Simulation summary

ωB97X-D3(BJ) run on gaseous Fe(CO)4⁺, doublet, cation of: tetracarbonyliron (remark: a ground state's spin is unsure) finished: Fe-C distance (center to ligand) = 1.903 Å, smallest C-Fe-C angle = 90 degrees, largest C-Fe-C angle = 180 degrees
ωB97X-D3(BJ) run on gaseous FeMe2⁺, quartet, cation of: dimethyliron finished: Fe-C distance (center to ligand) = 1.922 Å, C-Fe-C angle = 88 degrees
ωB97X-D3(BJ) run on gaseous Fe(CO)2(NO)2, name: dicarbonyldinitrosyliron finished: Fe-C distance (center to ligand) = 1.934 Å, Fe-N distance (center to ligand) = 1.720 Å, C-Fe-C angle = 101 degrees, C-Fe-N angle = 107 degrees, N-Fe-N angle = 126 degrees